First-principles data

With RPBE, we obtain for C4 Mo1 Ta2 V1 [C2/m, #12] a density of states within about 0.2 eV of the Fermi level of 0.383 states/eV per atom.

With vdW-DF-cx, we obtain for Co1 Fe1 Mn1 Ni1 [Pmm2, #25] a density of states within about 0.2 eV of the Fermi level of 1.220 states/eV per atom, a mean Fermi velocity of 2.240 10⁵ m/s, a spin polarisation near the Fermi level of 27.73 % and a largest spin moment on one atom of 2.173 μB.

Calculations on Ag2 In1 [R-3m, #166] with r2SCAN yield a density of states within about 0.2 eV of the Fermi level of 0.296 states/eV per atom and a mean Fermi velocity of 12.14 10⁵ m/s.

With PBE, we obtain for Nb1 S1 Se3 W1 [P3m1, #156] (ε_biax = +1% in the (0001) plane) a density of states within about 0.2 eV of the Fermi level of 0.489 states/eV per atom.

Calculations on Ag1 Au1 O1 [P4/mmm, #123] (2.5 GPa) with PBEsol yield a density of states within about 0.2 eV of the Fermi level of 0.232 states/eV per atom and a mean Fermi velocity of 7.842 10⁵ m/s.

With r2SCAN, we obtain for Ca2 Li1 Tl1 [Fm-3m, #225] a density of states within about 0.2 eV of the Fermi level of 0.432 states/eV per atom, a mean Fermi velocity of 3.725 10⁵ m/s, a shear modulus (Hill average) of 22.27 GPa, a Young's modulus (Hill average) of 53.27 GPa, an elastic constant C11 of 47.16 GPa and an elastic constant C12 of 20.21 GPa.

Calculations on A15 Nb3Ga [Pm-3n, #223] with WC yield a density of states within about 0.2 eV of the Fermi level of 1.563 states/eV per atom.

With PBE, we obtain for N2 Nb1 Ta1 [Pmmn, #59] (2.5 GPa) a density of states within about 0.2 eV of the Fermi level of 0.424 states/eV per atom.

With SCAN, we obtain for MoVN2 [Pmm2] (on the lattice of NbVN2) a density of states within about 0.2 eV of the Fermi level of 0.509 states/eV per atom and a mean Fermi velocity of 3.595 10⁵ m/s.

Calculations on Co1 Ni1 O2 [P4/mmm, #123] with PBE (remark: not the ground state) yield a density of states within about 0.2 eV of the Fermi level of 1.281 states/eV per atom, a mean Fermi velocity of 1.574 10⁵ m/s, a spin polarisation near the Fermi level of -57.83 % and a largest spin moment on one atom of 2.384 μB.

With RPBE, we obtain for Mo2Pt2Cu [I4mm] (on the lattice of Mo2Ag2Cu) a density of states within about 0.2 eV of the Fermi level of 0.683 states/eV per atom.

Calculations on Mo1 Re1 Se4 [P-6m2, #187] with vdW-DF-cx yield a density of states within about 0.2 eV of the Fermi level of 0.563 states/eV per atom.

Calculations on As2 Cu2 Sr1 [I4/mmm, #139] with r2SCAN yield a density of states within about 0.2 eV of the Fermi level of 0.344 states/eV per atom.

With PBE, we obtain for beta1-Ni3Si ((111) biaxial strain, ε∥ = +3.6%, ε⊥ = 0) (remark: doubtful) a density of states within about 0.2 eV of the Fermi level of 0.498 states/eV per atom.

With PBE, we obtain for F1 Ti1 [Fm-3m, #225] (10 GPa) a density of states within about 0.2 eV of the Fermi level of 1.006 states/eV per atom.

Calculations on MoAg [Cmmm] (+3% uniaxial strain along [100]) with AM05 yield a density of states within about 0.2 eV of the Fermi level of 0.688 states/eV per atom, a mean Fermi velocity of 5.636 10⁵ m/s, an energy relative to the unstrained cell of 2.255 meV/atom and a uniaxial stress, positive in tension of 1.107 GPa.